Computed values

crystal & symmetry & method & formation energy [eV/atom] \\
\hline
Sc6GaAs2S3 & C2/m & r²SCAN & -1.68 \\
K3Sr2NpO6 & C2/m & r2SCAN+U & -2.69 \\
Li4PbMnO6 & C2 & r2SCAN+U & -1.90 \\
NaBa3Y3Si6O20 & Ama2 & r²SCAN & -3.34 \\
LaMgAl & P-62m & r²SCAN & -0.34 \\
ZrNbV2Ge2 & P4mm & r²SCAN & -0.64 \\
Ac2Mn2As2O3 & I4/mmm & r²SCAN & -2.18 \\
Ca4CdSe5 & R-3m & r2SCAN+rVV10 & -1.99 \\
Ca2CuAuAs2 & P-6m2 & r²SCAN & -0.94 \\
C5H5Cl2N3 & Iba2 & r2SCAN+rVV10 & -0.17 \\
Ca6Pd2Au & Immm & r²SCAN & -0.52 \\
CrVS3 & R-3 & r²SCAN & -1.11 \\
MgCr2O6 & C2/m & r2SCAN+U & -2.04 \\
C28H18N4O2 & P-1 & r2SCAN+rVV10 & 0.06 \\
CsYbAlSe3 & Cmcm & r2SCAN+rVV10 & -1.63 \\
Ti5NbIn4 & P4/mmm & r²SCAN & -0.17 \\
CaIrAl & Pbcm & r²SCAN & -0.72 \\
K2BaCeO4 & P2/m & r²SCAN & -2.64 \\
TiMnB4 & P6/mmm & r²SCAN & -0.72 \\
Sr3Pt2Ga4 & C2/m & r²SCAN & -0.77 \\
Fe2P2O7·2H2O & P21/c & r2SCAN+U & -1.84 \\
BaInGa2 & Pnma & r²SCAN & -0.53 \\
Sc3HfAl4 & Pmma & r²SCAN & -0.43 \\
NbCrGaC & P-3m1 & r²SCAN & -0.33 \\
Cs2NaScBi2 & Ibam & r2SCAN+rVV10 & -0.73 \\
HgCdPBr & Pmma & r2SCAN+rVV10 & -0.42 \\
Ba3AlGe3 & Imm2 & r²SCAN & -0.64 \\
Tl4CaCd3F12 & Im-3m & r²SCAN & -2.50 \\
TiV5Ir2 & P-4m2 & r²SCAN & -0.57 \\
Hf4NiCu & P4/mmm & r²SCAN & -0.22 \\
C11H14N2O4 & P-1 & r2SCAN+rVV10 & -0.18 \\
MnWN2 & Pbcm & r²SCAN & -0.63 \\